DFT results

| formula | system | functional | remark | Fermi-level-independent charge state within the band gap of Ge [e] |
|---|---|---|---|---|
| Ge dangling bond (backed by three O) with added OH near the interface of nitrided GeO2 on Ge(001) | 5.1 Å into the amorphous GeO2 from interface 1 | HISS | one site in one model; shallow levels aren't counted; a lower structure may be missing | 0.00 |